Simulation summary

Calculations on Mg6InGa5 (space group Immm) with r²SCAN yield a reflectance at a wavelength of 450 nm of 79 %, a reflectance at a wavelength of 550 nm of 69 %, a reflectance at a wavelength of 633 nm of 76 % and a reflectance at a wavelength of 650 nm of 75 %.

With r2SCAN+rVV10, we obtain for Rb3BiS3 (space group P2_13) an electric field gradient V_zz at Bi of -36.5 ×10²¹ V/m², an EFG asymmetry parameter η at the Bi site of 0.00, a Bi quadrupolar coupling magnitude of 372 MHz, a highest pure quadrupole resonance frequency of bismuth of 62.0 MHz, an electric field gradient V_zz at S of 13.8 ×10²¹ V/m² and an EFG asymmetry parameter η at the S site of 0.14.

With r²SCAN, we obtain for AlOCl (space group Pca21) a r2SCAN E_g w/o SOC of 4.83 eV.

Calculations on KMn(CN)3 (space group P21/c) with r²SCAN yield a d_NN(C–N) of 1.17 angstrom, a d_NN(Mn–C) of 1.92 angstrom, a d_NN(Mn–N) of 2.17 angstrom and a d_NN(K–N) of 2.89 angstrom.

With r²SCAN, we obtain for ZrAlGe (space group Cmcm) a computed E_gap of 0.00 eV.

Calculations on Ni3Zn2Sn2 (space group R3m) with r²SCAN yield a ρλ figure of merit along the worst transport axis of 11.4 ×10⁻¹⁶ Ω m².

Calculations on Rb3Mg2PaO6 (space group C2/m) with r²SCAN yield a d_NN(Mg–O) of 2.20 angstrom, a d_NN(Pa–O) of 2.20 angstrom and a d_NN(Rb–O) of 2.83 angstrom.

Calculations on Sc5HfAl4 (space group P4/mmm) with r²SCAN yield a lightness (L*) of 79, an a* value of 0.00, a colour coordinate b* of 2 and a chroma (C*_ab) of 2.